- BaAgOS in C2/m: HSE06 total magnetic moment per atom 0.00 Bohr magnetons per atom
- K2MnO3 in Cmcm: r²SCAN+rVV10 total magnetic moment per atom 0.00 Bohr magnetons per atom
- K2TlInTe4 in I-42m, No. 121: r²SCAN+rVV10 total magnetic moment per atom 0.00 Bohr magnetons per atom
- Cu2Cr2Ti3Se8 in P-3m1: r²SCAN+rVV10 total magnetic moment per atom 0.67 Bohr magnetons per atom
- GdRh3Si2 in Imma, No. 74: PBE total magnetic moment per atom 1.17 Bohr magnetons per atom
- Y(OH)2F in P2_1/m, No. 11: r²SCAN+rVV10 total magnetic moment per atom 0.00 Bohr magnetons per atom
- MgMn4O5 in I-4m2, No. 119: PBE total magnetic moment per atom 0.00 Bohr magnetons per atom
- Cs2Ti3Te6 in P-31m, No. 162: r²SCAN (remark: the magnetic order is undecided) total magnetic moment per atom 0.18 Bohr magnetons per atom